Calculated properties

Crystal  Symmetry  Case  Functional  Electron affinity [eV]  measured
AgCuCdSiTe4 (103) surface  I-4, no. 82  terminated by Te over Si, from the bulk band edges  HSE06 hybrid DFT  4.14  -
Ag2GeTe3  Cc  (11-1) surface, ending in Ag over Ag and Te, from the bulk band edges  HSE06 hybrid DFT  4.84  -
C11H10Cl2CuIN2S2 (010) surface  P-1, no. 2  terminated by H over S, C and CHS, from the bulk band edges  r2SCAN+rVV10  2.25  -
Al4C2SeS (110) surface  I-4, no. 82  terminated by Al over CSe, from the bulk band edges  r2SCAN meta-GGA  4.07  -
Ta4Rh5Sb5  I-4  (110) surface, ending in half a plane of Sb over Rh, from the bulk band edges  r2SCAN meta-GGA  3.64  -
TeSe2  R-3m  (10-17) surface, ending in Se over Te, from the bulk band edges  r2SCAN+rVV10  5.04  -
BiMg2O2(PO4)  Cmcm, no. 63  (010) surface plane, terminated by half a plane of O over BiMg2, from the bulk band edges  r2SCAN meta-GGA  0.88  -
zinc metagermanate ilmenite (0001) surface  -  terminated by Zn over 3 O, from the bulk band edges  r2SCAN meta-GGA  3.51  -
hexagonal antiperovskite Ba3SbN  P63/mmc  (11-20) surface, ending in Ba over BaSbN, from the bulk band edges  r2SCAN+rVV10  1.11  -
Ba3P6O6N8 (11-21) surface  P-3, no. 147  terminated by N over P, from the bulk band edges  HSE06 hybrid DFT  0.64  -
BaZn(CO3)F2 (0001) surface  P6_3/m, no. 176  terminated by ZnCO3 over F, from the bulk band edges  HSE06 hybrid DFT  0.79  -
minrecordite (CaZn(CO3)2)  -  (10-14) surface plane, terminated by O over O and C, from the bulk band edges  HSE06 hybrid DFT  1.54  -
Cu2Al2TeS3 (001) surface  C2, no. 5  terminated by Cu over Te, from the bulk band edges  HSE06 hybrid DFT  3.42  -
chalcopyrite cadmium germanium arsenide (001) surface  -  terminated by half a plane of As over CdGe, from the bulk band edges  r2SCAN+rVV10  4.90  -
LaGaTeO6 (10-10) surface  P-31c, no. 163  terminated by Ga (out of GaTe) over half a plane of O, half a plane of O, Te (out of GaTe) and La2O4, from the bulk band edges  HSE06 hybrid DFT  2.78  -
ordered Sr0.25Ca0.75F2 (221) surface  Pm-3m, no. 221  terminated by half a plane of F over SrCa, from the bulk band edges  r2SCAN meta-GGA  0.09  -
In2Ti2O7 (010) surface  C2/m, no. 12  terminated by In over 2 O, from the bulk band edges  HSE06 hybrid DFT  3.16  -
ordered BaTe0.5Se0.5 (10-11) surface  R-3m, no. 166  terminated by half a plane of Te over Ba, from the bulk band edges  HSE06 hybrid DFT  2.92  -
Y2Se2S (101) surface  Immm, no. 71  terminated by YSe over S, from the bulk band edges  r2SCAN+rVV10  3.28  -
FeAlF6 (11-20) surface  R-3, no. 148  terminated by F over F, F and FeAl, from the bulk band edges  HSE06 hybrid DFT  7.30  -
ZnMn2F6  P42/mnm  (001) surface, ending in ZnF2 over MnF2, from the bulk band edges  HSE06 hybrid DFT  2.20  -
ordered MgSe0.2S0.8 (112) surface  I4/mmm, no. 139  terminated by MgS over MgS, MgS and MgS, from the bulk band edges  r2SCAN meta-GGA  2.35  -
tetragonal copper chromite (101) surface  I4_1/amd, no. 141  terminated by half a plane of Cr over Cu, from the bulk band edges  r2SCAN meta-GGA  3.81  -
Sb16Se21S3  P-1  (1-11) surface, ending in 4 Se over 3 Se, from the bulk band edges  r2SCAN+rVV10  4.63  -
popovite (Cu5O2(AsO4)2)  -  (110) surface plane, terminated by CuO over O, from the bulk band edges  HSE06 hybrid DFT  4.45  -
BaMnBiF (103) surface  P4/nmm, no. 129  terminated by Ba over MnBiF, from the bulk band edges  HSE06 hybrid DFT  2.24  -
SnSe2 (tin diselenide)  R-3m, no. 166  (01-18) surface plane, terminated by Se (out of SnSe2) over SnSe (out of SnSe2) and SnSe2, from the bulk band edges  r2SCAN+rVV10  5.99  SnSe2 (P-3m1): electron affinity 5.18 eV (n-type)
MgZn2O3 (101) surface  Cc, no. 9  terminated by MgZn2O3 over MgZn2O3, from the bulk band edges  HSE06 hybrid DFT  3.58  -
GaSi3C3N (10-1) surface  Pm, no. 6  terminated by C over Si, from the bulk band edges  HSE06 hybrid DFT  3.21  -
weberite-type calcium pyroantimonate (110) surface  -  terminated by half a plane of O over O and 2 O, from the bulk band edges  HSE06 hybrid DFT  4.21  -
BaAl4Sb2O12  I4/m  (110) surface, ending in half a plane of Ba over 3 O, from the bulk band edges  HSE06 hybrid DFT  1.27  -
Sr3NiPtO6  R-3c  (01-12) surface, ending in O over SrNi, from the bulk band edges  r2SCAN+U  2.06  -